Al2BaO8Ti2 in P-3 by r²SCAN (remark: doubtful) => mean electron mass 5.76 m_e
strontium orthosilicate in Fddd by r2SCAN+D3(BJ)-ATM => mean electron mass 0.43 m_e
NbO5V in P21/m by r2SCAN+D3(BJ) => mean electron mass 2.05 m_e
Ba2Sr2P2O in I4/mmm by r2SCAN+D4 => mean electron mass 0.27 m_e